Simulation summary

| formula | symmetry | system | method | remark | result |
|---|---|---|---|---|---|
| dehydrated a-SiO₂ (strained, exposed Si sites, 1.4 free OH nm⁻²) | - | surface Si atom (bonded to 4 O, and to O of the adsorbate; 1.5 Å below the adsorbate-free surface's top heavy atom) beside intact adsorbed MeCHO, adsorption density 0.69 nm⁻² | r2SCAN on r2SCAN+rVV10 geometries | one small patch, and a learned potential made the glass; the surface is metastable, as it has a lower form; at best metastable, as a reacted form is lower | net Bader charge of the silicon atom in the ground state 3.23 e; QTAIM charge of Si in the presence of the core hole, including the hole's charge 3.35 e |
| H/Si(100)-(2×1) (1 ML, one H per dimer atom) | - | surface Si atom (bonded to H and 2 Si, and to Si of the adsorbate; 0.1 Å above the adsorbate-free surface's top heavy atom; one of 2 alike) beside reacted SiH2 (inserted into a surface Si-Si bond), adsorption density 0.85 nm⁻² | r2SCAN on r2SCAN+rVV10 geometries | other products may be lower | net Bader charge of the silicon atom in the ground state 0.67 e; QTAIM charge of Si in the presence of the core hole, including the hole's charge -0.79 e |
| beta-Si₃N₄ | - | Si-on-N antisite neighboring a N-site vacancy, charge +2, on the N site with 3 Si at 1.73 to 1.74 Å and the N site with 3 Si at 1.73 Å, atom: Si with 4 N at 1.68 to 1.94 Å, 2.6 Å from the defect | r2SCAN | leaves out electrons in basins with no nucleus | net Bader charge on Si in the ground state 3.05 e; defect-induced change in the Bader charge on silicon -0.03 e |
| CoSi₂(111) (bare, Si-Co-Si termination) | - | surface Si atom (bonded to 3 Co and 3 Si, and to O of the adsorbate; 0.1 Å below the adsorbate-free surface's top heavy atom) beside reacted acetic acid (split into C2H3O (on Co and Si) and OH (on Si)), adsorption density 0.91 nm⁻² | r2SCAN on r2SCAN+rVV10 geometries | other products may be lower | net Bader charge of the silicon atom in the ground state 1.13 e; QTAIM charge of Si in the presence of the core hole, including the hole's charge 0.27 e |
| 4H-SiC | P6₃mc, hexagonal | N-on-C substitution neighboring a H interstitial defect, 4H polytype, charge 0, on the C site with 4 Si at 1.89 Å, atom: Si with 1 H at 1.66 Å, 3 C at 1.89 to 1.96 Å and 1 N at 1.93 Å, 1.7 Å from the defect | r2SCAN | - | net Bader charge on Si in the ground state 2.76 e; defect-induced change in the Bader charge on silicon 0.03 e |